Calculated properties

r²SCAN-D4//ωB97X-D3(BJ) gives the gas-phase dissociative ionization e⁻ + HfF4(py) → HfF4⁺ + pyridine + 2 e⁻ (py: pyridine) (remark: not checked against measurements) a thermochemical threshold E$_{th}$(0 K) of 14.83 eV. harmonic transition-state theory on r²SCAN+rVV10//rev-vdW-DF2 predicts that Zn(C$_{2}$H$_{5}$)$_{2}$* + IrCl(CO)$_{3}$* → Zn(C$_{2}$H$_{5}$)$_{2}$Cl* + Ir(CO)$_{3}$* on Ir(111) (remark: the same calculation in rev-vdW-DF2 missed its lab check on barriers; a reactant or product has no intact minimum; further bonds break past the saddle) has a log10(k$_{f}$/s⁻¹) at 200 °C, per site at unit coverages of 12.0, a log10(k$_{f}$/s⁻¹) at 300 °C, per site at unit coverages of 12.1 and a log10(k$_{f}$/s⁻¹) at 400 °C, per site at unit coverages of 12.2. HSE06 (partly with r²SCAN force constants) + T-matrix and Boltzmann transport gives Na on Ga's site in zinc-blende GaAs (F-43m) (charge -2, no free-carrier scattering, 1e20 defects/cm³) (remark: the same calculation in r2SCAN missed its lab check on dopants that give free carriers; the defect's scattering is probably a little low) a relative reduction in κ$_{ph}$ (300 K) of 55 % and an added lattice thermal resistivity Δ(1/κ$_{L}$) at room temperature of 27 m K/kW. DFT (PBEsol) gives O dopant at the fcc-Cu Σ17[001](410) STGB (one segregated atom for every 0.79 nm² of boundary) (remark: only its sign in r2SCAN was checked against measurements) a change in Griffith work of interfacial separation per solute atom (Rice-Wang, negative if embrittling), solute kept at the site where cleavage finds it of -1.04 eV. r2SCAN meta-GGA predicts that an oxygen–titanium divacancy (v$_{O}$–v$_{Ti}$) in tetragonal STO (I4/mcm) (charge -2, on the O site with 2 Ti at 1.96 Å and 4 Sr at 2.67 to 2.85 Å, atom: Sr with 12 O at 2.64 to 3.15 Å, 3.1 Å from the defect) has a QTAIM atomic charge of Sr in the ground state of 1.62 e and a defect-induced change in the Bader charge on strontium of -0.01 e. ωB97X-D3(BJ) predicts that the gas-phase insertion Ni(tmeda)Cl2 + SiH2 → Ni(SiH2Cl)(tmeda)Cl (tmeda: tetramethylethylenediamine) has a Ni–Cl bond distance (reacting bond, first reactant) of 2.21 Å, a Mayer bond order of the first reactant's reacting nickel–chlorine bond of 0.83 and a q$_{Hirshfeld}$(Ni) in the first reactant of 0.28 e. r²SCAN+rVV10//rev-vdW-DF2 gives the reaction CH3C(N)NC* → CH3CN* + CN* on Al/Co-terminated CoAl(110) (remark: the same calculation in rev-vdW-DF2 missed its lab check; the energy of spin polarization is rev-vdW-DF2's; the program warned about an electronic state; the slab's lower magnetic state isn't used) an E$_{TS}$ − E$_{IS}$, with the adsorbed reactant as initial state of 0.77 eV. transition-state theory on HSE06-D3(BJ)//r²SCAN+rVV10 gives the reaction Si2H5* + H* → SiH2* + SiH4(g) (elimination from an adsorbed fragment; the group's SiH3 leaves with the other site's H, and its Si atom bonds to that site) at two bonded surface atoms (Ge-Si2H5 and Ge-H) on otherwise H-covered Si(110) (1.25 nm² cell) (remark: not checked against measurements; a lower path may exist) a log₁₀(k/s⁻¹) for barrier crossing at 400 °C of -5.3, a log₁₀(k/s⁻¹) for barrier crossing at 600 °C of -0.9, a log₁₀(k/s⁻¹) for barrier crossing at 800 °C of 1.9 and a log₁₀(k/s⁻¹) for barrier crossing at 1000 °C of 3.8.